DFT results

At the r²SCAN level, trigonal Al4Be16OsRh3 in P3m1 shows a magnetic moment of 0.00 μB/atom.
According to r²SCAN, the hexagonal BP3Sr3(12-30) surface in P63/m (remark: may be polar) has a specific surface energy of 0.55 J/m².
At the r²SCAN level, orthorhombic B4Ca in Pnma shows a magnetic moment of 0.00 μB/atom.
According to r²SCAN, FeZn3 in R-3m has a heat of formation of 0.00 eV atom⁻¹.
According to PBE0, of the electrons alone, at long wavelengths, triclinic Br3F13Sr2 in P-1 has a birefringence Δn of 0.093 and an optical index n of 1.445.
At the r²SCAN level, cubic Co4Hf4Sb3Sn in P-43m shows a mass per unit volume of 10.79 g cm⁻³, a decomposition energy ΔEd (compound minus competing phases) of 22 meV/atom, a cohesive energy (E_coh) of 5.20 eV atom⁻¹ and an electronic DOS g(EF) of 0.92 per eV per atom.
At the r²SCAN level, PdPbBi in I4mm shows a magnetic moment of 0.00 μB/atom.
At the r²SCAN+rVV10 level, trigonal ordered Mg0.5Cd0.5S in P3m1 shows a heat of formation of -1.22 eV atom⁻¹.
According to r²SCAN+rVV10, rhombohedral AsGeTe3 in R3m has a mass per unit volume of 6.35 g cm⁻³, a decomposition energy ΔEd (compound minus competing phases) of 33 meV/atom, a cohesive energy (E_coh) of 2.92 eV atom⁻¹ and an electronic DOS g(EF) of 0.48 per eV per atom.
According to HSE, tetragonal Se3Sr in P-4 has a computed minimum direct energy gap of 1.99 eV.
According to r²SCAN, the tetragonal B2Nb2Rh(2 1 2) surface in P4/mnc has a WF of 4.23 eV.
According to r²SCAN+U, orthorhombic O5W2 in Pba2 has a magnetic moment of 0.00 μB/atom.